Crystal & Space group & Case & Method & Volume [Å^3/atom] \\
\hline
rhombohedral MgZnO2 & R3m, No. 160 & (10-10) plane strained biaxially by +2.4% & MS-B86bl & 12.5 \\